Computed values

We ran PBEsol + Boltzmann transport with a constant relaxation time on cubic YB12 (space group Fm-3m) (r2SCAN-optimized geometry) (remark: the same calculation in r2SCAN missed its lab check on Hall coefficients for a constant mean free path) and found that its ordinary weak-field Hall coefficient at 295 K (negative if electron-like) is -4.53 ×10⁻¹⁰ m³/C. We ran HSE06 + Boltzmann transport with a constant mean free path on orthorhombic Cd2Ba (space group Imma) (r²SCAN geometry, a < b < c setting) (remark: the same calculation in r2SCAN missed its lab check; the mean Hall coefficient's sign depends on the scattering that is assumed) and found that its ordinary weak-field Hall coefficient at 295 K (negative if electron-like) (field along a) is -6.75 ×10⁻¹⁰ m³/C, its ordinary weak-field Hall coefficient at 295 K (negative if electron-like) (field along b) is 4.63 ×10⁻¹⁰ m³/C, its ordinary weak-field Hall coefficient at 295 K (negative if electron-like) (field along c) is -12.6 ×10⁻¹⁰ m³/C and its ordinary weak-field Hall coefficient at 295 K (negative if electron-like) (averaged over directions) is -4.90 ×10⁻¹⁰ m³/C. When Sr3In11 (space group Immm) (r2SCAN structure, axes a < b < c) is calculated with LAK + Boltzmann transport with a constant mean free path (remark: the same calculation in r2SCAN missed its lab check; a component's sign depends on the scattering that is assumed), the ordinary weak-field Hall coefficient at 295 K (negative if electron-like) (field along a) is 1.78 ×10⁻¹⁰ m³/C, the ordinary weak-field Hall coefficient at 295 K (negative if electron-like) (field along b) is 3.75 ×10⁻¹⁰ m³/C, the ordinary weak-field Hall coefficient at 295 K (negative if electron-like) (field along c) is -2.47 ×10⁻¹⁰ m³/C and the ordinary weak-field Hall coefficient at 295 K (negative if electron-like) (averaged over directions) is 1.02 ×10⁻¹⁰ m³/C. We ran LAK + Boltzmann transport with a constant mean free path on orthorhombic NiLuGe (space group Pnma) (r²SCAN meta-GGA geometry, axes labelled c, a, b from longest to shortest) (remark: the same calculation in r2SCAN missed its lab check; so anisotropic that a polycrystal's value can lie far from the mean) and found that its ordinary weak-field Hall coefficient at 295 K (negative if electron-like) (field along a) is 3.88 ×10⁻¹⁰ m³/C, its ordinary weak-field Hall coefficient at 295 K (negative if electron-like) (field along b) is 1.84 ×10⁻¹⁰ m³/C, its ordinary weak-field Hall coefficient at 295 K (negative if electron-like) (field along c) is 2.37 ×10⁻¹⁰ m³/C and its ordinary weak-field Hall coefficient at 295 K (negative if electron-like) (averaged over directions) is 2.70 ×10⁻¹⁰ m³/C.